{"formula": "PH3 on Ir(111) precovered with 0.25 ML O in fcc sites, (2×2) cell", "case": "coverage 0.98 per nm², intact", "xc": "vdW-DF2", "remark": "at best metastable, as a reacted form is lower in r2SCAN+rVV10", "shortest bond from adsorbate P to surface Ir [Å]": 2.31}
{"formula": "PH3 adsorbed on Al/Ir-terminated IrAl(110)", "xc": "rev-vdW-DF2", "shortest bond from adsorbate P to surface Ir [Å]": 2.26, "P-H bond length within the adsorbate [Å]": 1.42}